Ti6TaMoGe4 [C2/m] by HSE12s+SOC => calculated band gap 0.00 eV
FeCo₂Pd [#99] by DFT (r2SCAN) (remark: doubtful: it relaxed to a cell whose proportions differ from the given one's by over 8%) => bulk modulus 191 GPa
Ti₄RhPd [#123] by DFT (PBEsol) => lowest optical phonon at the zone centre (negative if imaginary) 104.4 cm⁻¹, resistivity from phonons at 300 K (in the basal plane) 19.43 μΩ cm, resistivity from phonons at 300 K (along c) 35.69 μΩ cm, electron-phonon coupling constant λ 0.332, electrons' mean free path at 300 K 6.383 nm
NiPd5Ag2 [P2/m], on the lattice of Pd5PtAg2 by optB86b-vdW+SOC => calculated band gap 0.00 eV
TiW [#129] by SG4 => density of states within about 0.2 eV of the Fermi level 1.450 states/eV per atom, mean Fermi velocity 3.256 10⁵ m/s
Ba2Sr2AsBiO [Imm2] by hybrid DFT (HSE06) => density 5.422 g/cm³, mean distance to the nearest neighbour 2.838 Å, lattice constant a 5.048 Å, lattice constant b 5.078 Å, lattice constant c 17.92 Å, mean distance from Sr to its nearest neighbour 2.475 Å
TiZnIn₂ [#123] by WC => energy of formation -0.15 eV/atom
Au3PS4 [P-43m] by DFT (PBEsol) => bulk modulus 82 GPa
YCu₂P₂ [#164] by DFT (PBEsol) => lowest optical phonon at the zone centre (negative if imaginary) 94.46 cm⁻¹, resistivity from phonons at 300 K (in the basal plane) 12.93 μΩ cm, resistivity from phonons at 300 K (along c) 13.69 μΩ cm, electron-phonon coupling constant λ 0.287, electrons' mean free path at 300 K 10.27 nm
AgPtSb [F-43m] by DFT (LDA) => density of states within about 0.2 eV of the Fermi level 0.477 states/eV per atom, mean Fermi velocity 8.410 10⁵ m/s, Drude plasma energy (mean over directions) 6.794 eV, resistivity times mean free path, ρλ (mean over directions) 9.371 10⁻¹⁶ Ω m²
VMn2 [C2/m], on the lattice of VMo2 by DFT (r2SCAN) (remark: doubtful; without LO-TO splitting) => top optical phonon 274 cm-1
YLaRu₂Sn₂ [#99], at the lattice parameters of CaLaRu₂Sn₂ by r²SCAN+SOC => density of states within about 0.2 eV of the Fermi level 0.654 states/eV per atom
TaV₂N₃ [#155] by DFT (LDA) => volume 9.0 Å³/atom
Ir₃PtSn₈ [#221] by WC (remark: doubtful: it includes the strain energy of another functional's geometry) => energy of mixing from PtSn2 and IrSn2 in the Fm-3m structure -18.67 meV/atom
In₄BP₃Sb₂ [#8] by PET-MAD-S 1.6+D3(BJ) (machine-learned potential) => energy of formation -0.14 eV/atom
RhNiCuAl₃ [#99] by hybrid DFT (HSE06) => calculated band gap 0.00 eV